{"compound": "CdAl2HfO6(11-20)", "space_group": "P-3m1", "system": "6.8 Å thick film", "method": "DFT (PBE)", "γ_surf [J m⁻²]": 0.7}